DFT results

[r2SCANh] La₂NiSnO₆ (P2₁/c), +1.5% biaxial strain in the (001) plane: magnetization M = 0.20 Bohr magnetons per atom
[AM05] Hf₅Ge₃ (P6₃/mcm), -1% biaxial strain in the (10-10) plane: near-Fermi-level density of states (DOS, window half-width ≈ 0.4 eV) = 0.481 states/eV per atom
[PBEsol] ordered Mg₀.₂₅Cd₀.₂₅Zn₀.₅O (P3m1): a-axis length = 3.309 Å, c-axis lattice parameter = 10.86 Å, density ρ = 5.346 g/cc, average distance from each atom to its closest neighbor = 1.990 Å
[PBE] ordered Ge₀.₅Si₀.₅O₂ (P2₁2₁2): longest Si bond length in the first coordination shell = 1.846 Å